First-principles data

According to r²SCAN, a neutral Ta-on-Hf antisite in Hf2Ta3NbC6 in P-1, #2 (24-atom cell) has a N(E) within ~0.4 eV of E_F of 0.286 states/eV per atom. At the r2SCAN+D3(BJ) level, a neutral vacant O site (site 1 of 5) in Ca4Bi6O13 in Amm2, #38 (46-atom cell, from the pure elements) shows a ΔE_f of 2.2 eV.